First-principles data

Compound, Space group, System, Theory, Remark, Result
Mo-Zn compound MoZn, P2₁/m, -, AM05, -, D(E) averaged from about 0.2 eV below to about 0.2 eV above EF 0.447 states/eV per atom; mean magnitude of the group velocity on the Fermi surface 4.217 10⁵ m/s
ordered Al₀.₂₅Ga₀.₇₅SeF, P3m1, -, HSE06+D3(BJ), -, formation energy per atom -1.6 eV atom⁻¹
Ta-Pt-Al compound TaPtAl, F4̄3m, uniaxial strain ∥ [110]: -2.4%, HSE06, -, calculated lowest direct band-gap energy E_dir 0.855 eV
calcium arsenide (CaAs₃), C2/m, -, HSE06, -, formation energy per atom -0.6 eV atom⁻¹
AlSbO3, R3m, -, r2SCAN, -, lowest ω_opt(Γ) (< 0 if imaginary) 210.1 cm-1
KRbMg2Ag2Te4, C222, -, SCAN, doubtful, hole effective mass (harmonic mean over directions) 0.792 m_0
Pd-Ni-Cu-Ga compound PdNiCuGa, I4̄m2, -, PBEsol, -, "direction-averaged resistivity scaling figure of merit (ρ0λ) 9.746 10⁻¹⁶ Ω m²; bulk resistivity × MFP, basal plane 13.21 10⁻¹⁶ Ω m²; (ρλ)_c 6.392 10⁻¹⁶ Ω m²; VRH Poisson's ratio 0.348; aggregate compressional wave velocity VP 5.208 km/s; transverse acoustic velocity vT in polycrystalline form 2.516 km/s"
Rb2AuAgSe2, C2/m, -, HSE06, -, calculated lowest direct band-gap energy E_dir 2.524 eV; hole effective mass (harmonic mean over directions) 0.670 m_0
Mg₃Zn₃S₂Te₄, P3m1, -, r2SCAN, -, crystal density 4.232 g/cc; ⟨dNN⟩ 2.549 angstrom; unit-cell parameter a 4.258 angstrom; cell length c 21.08 angstrom; average Mg-site bond length (4 nearest neighbors) 2.661 angstrom
TaTiVN3, P-6, -, PBEsol, -, elastic stiffness constant C33 659.5 GPa; elastic stiffness constant C44 153.8 GPa; direction-averaged Drude plasma frequency 3.174 eV; Drude plasma frequency for light polarized in the basal plane 2.778 eV; unscreened plasma frequency along c 3.845 eV; direction-averaged resistivity scaling figure of merit (ρ0λ) 21.08 10⁻¹⁶ Ω m²
ZnPSe, Pmn2₁, -, MACE-MPA-0 (machine-learned potential), without LO-TO splitting, highest phonon wavenumber at q = 0 (without LO–TO splitting) 352 cm-1
strontium phosphide (SrP₄), P2₁/c, -, PET-MAD-S 1.6 (machine-learned potential), -, Hill shear modulus 22.43 GPa; polycrystalline Young's modulus (Hill) 57.61 GPa; VRH Poisson's ratio 0.284; aggregate compressional wave velocity VP 5.202 km/s; transverse acoustic velocity vT in polycrystalline form 2.856 km/s; elastic Debye temperature θD 321.8 K